- WGe2 in I4/mmm, (100) surface, 8.4 Å film: DFT (PBEsol) work function 4.6 eV